V$_{3}$Fe$_{2}$ (space group P4/mmm) by r2SCAN -> real part of the dielectric function at 633 nm 2.0, imaginary part of the dielectric function at 633 nm 22
Ni8Si (space group I4/mmm) by r2SCAN -> real part of the dielectric function at 633 nm -11, imaginary part of the dielectric function at 633 nm 21
Ni8SbP2 (space group C2/m) by r2SCAN -> real part of the dielectric function at 633 nm -1.6, imaginary part of the dielectric function at 633 nm 16
Pd$_{4}$CuSb (space group C2/m) by r2SCAN -> real part of the dielectric function at 633 nm -8.0, imaginary part of the dielectric function at 633 nm 16
Ag2Pt2O7 (space group Fd-3m) by r2SCAN -> real part of the dielectric function at 633 nm -0.74, imaginary part of the dielectric function at 633 nm 5.5
B2 YbMg by r2SCAN -> real part of the dielectric function at 633 nm -7.8, imaginary part of the dielectric function at 633 nm 10
Sr3ScHf2As6 (space group C2/m) by r2SCAN+rVV10 -> real part of the dielectric function at 633 nm 6.2, imaginary part of the dielectric function at 633 nm 12
Sr$_{2}$PdGe$_{3}$ (space group Fmmm) by r2SCAN -> real part of the dielectric function at 633 nm 4.8, imaginary part of the dielectric function at 633 nm 12